tetragonal CaNiCuGe$_2$ (I$\bar{4}$m2)
functional: r2SCAN
electric field gradient V$_{zz}$ at Ge: 7.32 ×10²¹ V/m²
(V$_{xx}$ − V$_{yy}$)/V$_{zz}$ at the Ge site: 0.35
Ge quadrupolar coupling magnitude: 34.7 MHz
maximum germanium nuclear quadrupole resonance (NQR) frequency: 5.73 MHz

Sc5Ni2Pt (I4/mcm)
functional: r2SCAN
electric field gradient V$_{zz}$ at Ni: 4.85 ×10²¹ V/m²
(V$_{xx}$ − V$_{yy}$)/V$_{zz}$ at the Ni site: 0.55
Ni quadrupolar coupling magnitude: 19.0 MHz
maximum nickel nuclear quadrupole resonance (NQR) frequency: 9.98 MHz

tetragonal La$_4$CoIn$_3$ (P4/mmm)
functional: r2SCAN
electric field gradient V$_{zz}$ at Co: 1.24 ×10²¹ V/m²
(V$_{xx}$ − V$_{yy}$)/V$_{zz}$ at the Co site: 0.00
Co quadrupolar coupling magnitude: 12.6 MHz
maximum cobalt nuclear quadrupole resonance (NQR) frequency: 2.69 MHz

orthorhombic SnBiAsS (Pmm2)
functional: r²SCAN+rVV10
electric field gradient V$_{zz}$ at Sn: -13.4 ×10²¹ V/m²
(V$_{xx}$ − V$_{yy}$)/V$_{zz}$ at the Sn site: 0.22
electric field gradient V$_{zz}$ at Bi: 35.3 ×10²¹ V/m²
(V$_{xx}$ − V$_{yy}$)/V$_{zz}$ at the Bi site: 0.20
Bi quadrupolar coupling magnitude: 360 MHz
maximum bismuth nuclear quadrupole resonance (NQR) frequency: 59.9 MHz

cubic Y$_4$AuGa$_{12}$ (Im$\bar{3}$m)
functional: r2SCAN
electric field gradient V$_{zz}$ at Y: 5.45 ×10²¹ V/m²
(V$_{xx}$ − V$_{yy}$)/V$_{zz}$ at the Y site: 0.00
electric field gradient V$_{zz}$ at Au: 0.00 ×10²¹ V/m²

tetragonal ScRuZn (I4mm)
functional: r2SCAN
electric field gradient V$_{zz}$ at Sc: 0.37 ×10²¹ V/m²
(V$_{xx}$ − V$_{yy}$)/V$_{zz}$ at the Sc site: 0.00
Sc quadrupolar coupling magnitude: 1.98 MHz
maximum scandium nuclear quadrupole resonance (NQR) frequency: 0.424 MHz
electric field gradient V$_{zz}$ at Ru: 2.38 ×10²¹ V/m²
(V$_{xx}$ − V$_{yy}$)/V$_{zz}$ at the Ru site: 0.00

orthorhombic LaIrAs$_2$ (Cmcm)
functional: r2SCAN
electric field gradient V$_{zz}$ at La: 3.04 ×10²¹ V/m²
(V$_{xx}$ − V$_{yy}$)/V$_{zz}$ at the La site: 0.29
La quadrupolar coupling magnitude: 15.2 MHz
maximum lanthanum nuclear quadrupole resonance (NQR) frequency: 3.22 MHz

orthorhombic Ca$_5$Sn$_2$Bi$_6$ (Pbam)
functional: r²SCAN+rVV10
electric field gradient V$_{zz}$ at Sn: -1.82 ×10²¹ V/m²
(V$_{xx}$ − V$_{yy}$)/V$_{zz}$ at the Sn site: 0.42

orthorhombic Rb$_4$At$_3$Br (Cmmm)
functional: r²SCAN+rVV10
electric field gradient V$_{zz}$ at Br: 0.98 ×10²¹ V/m²
(V$_{xx}$ − V$_{yy}$)/V$_{zz}$ at the Br site: 0.86
Br quadrupolar coupling magnitude: 7.31 MHz
maximum bromine nuclear quadrupole resonance (NQR) frequency: 4.07 MHz

rhombohedral Na$_4$Cu$_3$FeO$_8$ (R$\bar{3}$m)
functional: r²SCAN+U
electric field gradient V$_{zz}$ at Cu: 0.87 ×10²¹ V/m²
(V$_{xx}$ − V$_{yy}$)/V$_{zz}$ at the Cu site: 0.78
Cu quadrupolar coupling magnitude: 4.64 MHz
maximum copper nuclear quadrupole resonance (NQR) frequency: 2.54 MHz
electric field gradient V$_{zz}$ at Fe: 2.55 ×10²¹ V/m²
(V$_{xx}$ − V$_{yy}$)/V$_{zz}$ at the Fe site: 0.00

monoclinic Li$_2$(SH)(SeH) (Pm)
functional: r2SCAN
electric field gradient V$_{zz}$ at Li: 0.026 ×10²¹ V/m²
(V$_{xx}$ − V$_{yy}$)/V$_{zz}$ at the Li site: 0.58
Li quadrupolar coupling magnitude: 0.026 MHz
maximum lithium nuclear quadrupole resonance (NQR) frequency: 0.013 MHz
electric field gradient V$_{zz}$ at Se: 40.5 ×10²¹ V/m²
(V$_{xx}$ − V$_{yy}$)/V$_{zz}$ at the Se site: 0.10

tetragonal CaZrPt (P4/nmm)
functional: r2SCAN
electric field gradient V$_{zz}$ at Ca: -1.85 ×10²¹ V/m²
(V$_{xx}$ − V$_{yy}$)/V$_{zz}$ at the Ca site: 0.00
Ca quadrupolar coupling magnitude: 1.83 MHz
maximum calcium nuclear quadrupole resonance (NQR) frequency: 0.391 MHz
electric field gradient V$_{zz}$ at Zr: 5.21 ×10²¹ V/m²
(V$_{xx}$ − V$_{yy}$)/V$_{zz}$ at the Zr site: 0.00

orthorhombic Ra$_3$SrTe$_4$ (Cmmm)
functional: r²SCAN+rVV10
electric field gradient V$_{zz}$ at Sr: 0.47 ×10²¹ V/m²
(V$_{xx}$ − V$_{yy}$)/V$_{zz}$ at the Sr site: 0.24
Sr quadrupolar coupling magnitude: 3.46 MHz
maximum strontium nuclear quadrupole resonance (NQR) frequency: 0.574 MHz

Mg6AuZn (I4/mmm)
functional: r2SCAN
electric field gradient V$_{zz}$ at Zn: -0.61 ×10²¹ V/m²
(V$_{xx}$ − V$_{yy}$)/V$_{zz}$ at the Zn site: 0.00
Zn quadrupolar coupling magnitude: 1.80 MHz
maximum zinc nuclear quadrupole resonance (NQR) frequency: 0.540 MHz

monoclinic Pt$_5$B$_2$ (C2/c)
functional: r2SCAN
electric field gradient V$_{zz}$ at B: 0.79 ×10²¹ V/m²
(V$_{xx}$ − V$_{yy}$)/V$_{zz}$ at the B site: 0.39
B quadrupolar coupling magnitude: 0.771 MHz
maximum boron nuclear quadrupole resonance (NQR) frequency: 0.395 MHz

Ba(NO2)2·H2O (P65)
functional: r2SCAN
electric field gradient V$_{zz}$ at Ba: -4.08 ×10²¹ V/m²
(V$_{xx}$ − V$_{yy}$)/V$_{zz}$ at the Ba site: 0.98
Ba quadrupolar coupling magnitude: 23.3 MHz
maximum barium nuclear quadrupole resonance (NQR) frequency: 13.4 MHz

monoclinic TiSn(PO$_4$)$_2$ (P2$_1$/m)
functional: r²SCAN+rVV10
electric field gradient V$_{zz}$ at Ti: 7.44 ×10²¹ V/m²
(V$_{xx}$ − V$_{yy}$)/V$_{zz}$ at the Ti site: 0.61
Ti quadrupolar coupling magnitude: 44.5 MHz
maximum titanium nuclear quadrupole resonance (NQR) frequency: 9.16 MHz
electric field gradient V$_{zz}$ at Sn: -22.3 ×10²¹ V/m²
(V$_{xx}$ − V$_{yy}$)/V$_{zz}$ at the Sn site: 0.21

monoclinic Ni$_2$RhBi$_4$ (C2/m)
functional: r2SCAN
electric field gradient V$_{zz}$ at Ni: -1.67 ×10²¹ V/m²
(V$_{xx}$ − V$_{yy}$)/V$_{zz}$ at the Ni site: 0.86
Ni quadrupolar coupling magnitude: 6.54 MHz
maximum nickel nuclear quadrupole resonance (NQR) frequency: 3.65 MHz
electric field gradient V$_{zz}$ at Rh: -2.36 ×10²¹ V/m²
(V$_{xx}$ − V$_{yy}$)/V$_{zz}$ at the Rh site: 0.55

Sc5RuIn4 (P4/mmm)
functional: r2SCAN
electric field gradient V$_{zz}$ at Ru: 8.98 ×10²¹ V/m²
(V$_{xx}$ − V$_{yy}$)/V$_{zz}$ at the Ru site: 0.00
Ru quadrupolar coupling magnitude: 99.9 MHz
maximum ruthenium nuclear quadrupole resonance (NQR) frequency: 30.0 MHz

hexagonal CaRh$_2$Zn$_3$ (P6/mmm)
functional: r2SCAN
electric field gradient V$_{zz}$ at Zn: 7.67 ×10²¹ V/m²
(V$_{xx}$ − V$_{yy}$)/V$_{zz}$ at the Zn site: 0.19
Zn quadrupolar coupling magnitude: 22.6 MHz
maximum zinc nuclear quadrupole resonance (NQR) frequency: 6.74 MHz

monoclinic CuRhF$_5$ (C2/c)
functional: r²SCAN+U+rVV10
electric field gradient V$_{zz}$ at Cu: -23.1 ×10²¹ V/m²
(V$_{xx}$ − V$_{yy}$)/V$_{zz}$ at the Cu site: 0.30
Cu quadrupolar coupling magnitude: 123 MHz
maximum copper nuclear quadrupole resonance (NQR) frequency: 62.3 MHz
electric field gradient V$_{zz}$ at Rh: 3.79 ×10²¹ V/m²
(V$_{xx}$ − V$_{yy}$)/V$_{zz}$ at the Rh site: 0.25

Y2Pd4InSi3 (P-4m2)
functional: r2SCAN
electric field gradient V$_{zz}$ at Y: 3.66 ×10²¹ V/m²
(V$_{xx}$ − V$_{yy}$)/V$_{zz}$ at the Y site: 0.49
electric field gradient V$_{zz}$ at In: -9.53 ×10²¹ V/m²
(V$_{xx}$ − V$_{yy}$)/V$_{zz}$ at the In site: 0.00
In quadrupolar coupling magnitude: 178 MHz
maximum indium nuclear quadrupole resonance (NQR) frequency: 29.6 MHz

trigonal LaTiNbO$_6$ (P$\bar{3}$1c)
functional: r2SCAN
electric field gradient V$_{zz}$ at La: -5.03 ×10²¹ V/m²
(V$_{xx}$ − V$_{yy}$)/V$_{zz}$ at the La site: 0.00
La quadrupolar coupling magnitude: 25.1 MHz
maximum lanthanum nuclear quadrupole resonance (NQR) frequency: 5.37 MHz
electric field gradient V$_{zz}$ at Ti: -0.166 ×10²¹ V/m²
(V$_{xx}$ − V$_{yy}$)/V$_{zz}$ at the Ti site: 0.00

orthorhombic ScZr$_2$Cu$_3$ (Cmmm)
functional: r2SCAN
electric field gradient V$_{zz}$ at Sc: -0.58 ×10²¹ V/m²
(V$_{xx}$ − V$_{yy}$)/V$_{zz}$ at the Sc site: 0.32
Sc quadrupolar coupling magnitude: 3.11 MHz
maximum scandium nuclear quadrupole resonance (NQR) frequency: 0.659 MHz